cubic MgAlTi6N8 (Fm-3m) | r2SCAN meta-GGA | B_0: 279 GPa
cubic MnNiAl2 (Fm-3m), ISPIN = 1 | r2SCAN meta-GGA | shear modulus: 123 GPa | modulus of elasticity: 302 GPa
Cu4CdZnO8 (I-4) | r2SCAN meta-GGA | enthalpy of formation: -0.86 eV/atom
tetragonal ZnTa2O6 (P42/mnm), temperature: 300 | HSE06 hybrid DFT | c-axis κ_l at T = 300 K obtained by solving the BTE at the HSE06 level: 3.77 W/mK
tetragonal Nb4MoGaAl2 (I4/mcm) | anisotropic Eliashberg theory in PBEsol | superconducting transition temperature from anisotropic Eliashberg theory: 6.9 K
CsPbSb (P3m1), temperature: 600, bands: hse06, carriers: holes, doping: 19 | AMSET without the carriers' screening of phonons (r2SCAN's bands fitted to HSE06's, with spin-orbit coupling) | AMSET-calculated hole mobility μ_h at 600 K: 160 cm² V⁻¹ s⁻¹ | AMSET-calculated p-type mobility at 600 K along the axis with the second-highest mobility: 195 cm² V⁻¹ s⁻¹ | ratio of POP to total scattering rate for holes in the pristine crystal at T = 600 K: 85 % | Fröhlich scattering rate for holes in the pristine material at 600 K: 45.6 per ps | hole drift mobility μ computed using AMSET at a carrier density of 10¹⁹ cm⁻³ and 600 K: 116 cm² V⁻¹ s⁻¹ | σ (p = 10¹⁹ cm⁻³, 600 K, AMSET): 193 S/cm
cubic V6CoGa (Pm-3) | anisotropic Eliashberg theory in PBEsol | superconducting transition temperature from anisotropic Eliashberg theory: 16.4 K
tetragonal TaNb2N4 (I4/mmm) | DFT (PBEsol) | net magnetization: 0.00 Bohr magnetons per atom
monoclinic Cs2MgGeTe4 (C2/c), (001)-oriented surface | r2SCAN+rVV10 | surface energy: 0.21 J/m²
trigonal Ba4Pb3Ti4Nb4O24 (P-3m1) | r2SCAN meta-GGA (remark: the magnetic order is undecided) | net magnetization: 0.00 Bohr magnetons per atom
trigonal LiInS2 (P3m1) | HSE06 hybrid DFT | theoretical bandgap: 3.21 eV [experimental value: LiInS2 (Pna21): band gap 3.59 eV (298 K)]
rhombohedral Cu4Ga3 (R3m) | r2SCAN meta-GGA | enthalpy of formation: -0.06 eV/atom